- Sc2GeS5 [Imm2]: r2SCAN shear elastic modulus 34 GPa, E-modulus 83 GPa
- Li3Nb3MoRu4Ge4 [R3m], temperature: 300: r2SCAN fractional four-phonon contribution to the inverse lifetime of heat-carrying phonons at 300 K from Boltzmann transport theory at the r2SCAN level 4.1 %, phonon mean free path at which the normalized cumulative κL reaches 0.5 (BTE with r2SCAN, T = 300 K) 56.9 nm, relative increase in r²SCAN κ_lat at T = 300 K on removing phonon-isotope scattering 9.6 %